According to MACE-MPA-0 (machine-learned potential), the point defect Lu_Y (next to 1 C, 2 P and 3 S) in Y8CP3S4 (space group R-3m) (substituted fraction x = 1/16) has a substitution energy of 0.1 eV.